First-principles data

Crystal & Symmetry & Case & Functional & Remark & Result \\
\hline
Ga2O3 in the amorphous state & - & O atom (bonded to 4 Ga; 3.18 Å from the defect) at interstitial H (charge -1; as H on metal; nearest metals Ga at 1.6 Å, Ga at 2.8 Å, Ga at 2.9 Å, Ga at 3.0 Å and Ga at 3.2 Å) & HSE06 on r2SCAN geometries & such values missed their lab check; a learned potential made the glass; usually not the lowest form at this charge & oxygen-17 quadrupolar coupling C_Q -2.55 MHz \\
gas-phase ion-pair formation e⁻ + nPrNH2 → C2H5⁻ + CH2NH2⁺ + e⁻ & - & parent molecule: propylamine & CCSD(T)//ωB97X-D3(BJ) & not checked against measurements & thermochemical onset at 0 K 9.90 eV \\
ZrO2 with the monoclinic P21/c structure, Tb acceptors on 6.25% of the cation sublattice, O-site vacancies (1.56%) providing charge compensation & - & fully relaxed Zr30Tb2O63 supercell, one special quasi-random structure & r2SCAN+rVV10 & - & mean static k value at fixed strain 19.4; smallest principal component of the clamped static dielectric tensor 16.3; middle principal static relative permittivity at fixed strain 20.1; maximum principal static dielectric constant, strain-clamped 21.8 \\
bare W(110) slab & - & reaction AlCl3 → AlCl2* + Cl* at a full inhibitor layer of (dimethylamino)trimethylsilane (bound by SiMe3(NMe2) → SiC5H14N* + ½ H2; 2.0 per nm²), 10 Pa gas pressure, 1.48 nm² cell & transition-state theory on r2SCAN+rVV10 & not checked against measurements; from a constrained structure, not a true saddle; other bonds change too; the inhibitors move aside, over an unknown barrier; the top may be a constrained point on the way into the layer; with estimated vibrations & common logarithm of the rate coefficient for the reverse process (per second) at 250 °C -4.7 \\
(11-20)-oriented α-AlF3 & - & ligand transfer F* + HCl → Cl* + HF, which hands Cl to a top Al atom (originally bonded to 5 F), surface unit cell of 1.39 nm² & rev-vdW-DF2//r2SCAN+rVV10 & r2SCAN+rVV10 missed its lab check on barriers; a lower path may exist & barrier height measured from the adsorbed state 0.45 eV; TS energy relative to separated reactants -0.25 eV; reverse reaction barrier with the products still adsorbed 0.58 eV; overall barrier including desorption (largest rise from any state to a later one) 1.11 eV \\
isolated neutral N–Au atom pair & - & lowest state found, E_int/Vnn, with Vnn the nuclear repulsion energy & scalar-relativistic r2SCAN & not checked against measurements & Coulomb screening factor for atoms 1.1 Å apart 0.00419; Coulomb screening factor for atoms 1.2 Å apart 0.00251; Coulomb screening factor for atoms 1.3 Å apart 0.00136; Coulomb screening factor for atoms 1.4 Å apart 0.000582; Coulomb screening factor for atoms 1.5 Å apart 7.57e-05; Coulomb screening factor for atoms 1.6 Å apart -0.000239 \\
α-cristobalite SiO2(101) with 4.9 single silanols per nm² & - & O atom (in C7H12HfNO; bonded to H and Hf; accepting an H bond from O, donating an H bond to O) of the adsorbed product of the step O-Hf(C5H5)(NMe2)2* + H2O → O-Hf(C5H5)(NMe2)(OH)* + HNMe2 (earlier: HfCp(NMe2)3 binds at O-H and loses NMe2 as HNMe2), coverage 0.61 per nm² & HSE06 ΔSCF on r2SCAN+rVV10 geometries & its lab check passed, but had no case like this; the product may have lower forms & EB(O 1s) (adsorbate-free surface E_vac = 0, calibrated to one experimental line) 537.25 eV; oxygen 1s core-electron binding energy shift (ΔCEBE) from the same level in the substrate -0.70 eV \\
sinoite (disilicon dinitride oxide) & - & V_{Si}, spin state with total moment 1 μB for defect charge +1 and 0 μB for defect charge 0 & DFT-HSE06 & such barriers missed their lab check, and real ones can be far lower & ΔEb for hole capture, q = 0 (classical, from potential energy curves along the configuration coordinate) 0.03 eV; Marcus hole-capture barrier, q = 0 0.01 eV \\
perovskite SrTiO3 with 1 Ga for Ti and 1 Nb for Ti in 8 formula units & - & lowest arrangement found, stress-free, space group P1 & r2SCAN+rVV10 & not checked against measurements & ECN of Ti 5.9; largest titanium shift from the ideal position 0.09 Å; average Nb–ligand bond length 1.968 Å; length of the shortest bond to any niobium atom 1.949 Å; ECN of Nb 6; largest niobium shift from the ideal position 0.02 Å \\
diamond cubic silicon & Fd-3m & Ga_{Si}-B_{Si} pair, charge -1, spin 1/2, about C3v symmetry, nucleus: Si with 1 B at 2.05 Å and 3 Si at 2.39 to 2.40 Å, 2.05 Å from the atom with the most spin, mean of 3 alike & DD-PBE0 on HSE06 geometries & probably depends on the cell's size; rough, as it's sensitive to the k-mesh; the isotropic part lacks core polarization & isotropic ²⁹Si hyperfine parameter A_iso 7.11 MHz; anisotropic HF interaction constant b for ²⁹Si (defined by A∥ = a + 2b) -1.46 MHz \\
amorphous organosilicate dielectric (SiCOH) averaging 0.33 methyl groups per silicon atom (simulated as Si30C10O55H30) & - & one HF molecule, at one supercell's bottleneck, with a closest H–O contact of 2.01 Å and its centre 2.55 Å from the nearest atom of the empty host & transition-state theory on r2SCAN+rVV10 & not checked against measurements; the glass is a bond-switching model; a lower path may be missing; uncertain by an order of magnitude or more; a real film may be far more permeable & cell-specific log10 permeability (mol/(m s Pa), dilute gas, T = 200 °C) -11.7; cell-specific log10 permeability (mol/(m s Pa), dilute gas, T = 400 °C) -12.2 \\
an N dangling bond (backed by two Si) near the interface of Si3N4 on the polar faces of Al0.25Ga0.75N & - & 3.3 Å into the amorphous Si3N4 from interface 1, the metal face, (0001), of Al0.25Ga0.75N against Si3N4, total charge 0, reaction: N• + H2 → N-H + H & r2SCAN + harmonic transition-state theory & one path at one site in one model; only H's modes are counted; no tunnelling; not checked against measurements & factor by which the forward reaction is faster with hydrogen than with deuterium at 125 °C 3.5; factor by which the forward reaction is faster with hydrogen than with deuterium at 400 °C 2.4; H/D KIE for the reverse step at 125 °C 2.5; H/D KIE for the reverse step at 400 °C 2.0 \\